formula; symmetry; case; functional; remark; isotropic ⁹¹Zr hyperfine coupling a [MHz]
HZO; Pc, no. 7; Al–W complex (Al_{Hf}–W_{Hf}), polar orthorhombic phase, Hf and Zr in alternate (001) planes, charge -2, spin 3/2, about C1 symmetry, nucleus: Zr with 7 O at 2.05 to 2.29 Å, 3.42 Å from the atom with the most spin; PBEsol on HSE06 geometries; "hardly checked against measurements for such a metal; the isotropic part is numerically unsure by about 3 MHz; the isotropic part lacks core polarization"; -4.34
monoclinic zirconia; P21/c, no. 14; N–Y complex (N_{O}–Y_{Zr}), charge +3, spin 1/2, on the O site with 3 Zr at a mean 2.09 Å, about C1 symmetry, nucleus: Zr with 7 O at 2.02 to 2.31 Å and 1 N at 2.62 Å, 2.62 Å from the atom with the most spin; r²SCAN on HSE06 geometries; "the isotropic part is numerically unsure by about 3 MHz; the isotropic part lacks core polarization; in a test radical the isotropic part was over 25% off the all-electron value"; -9.72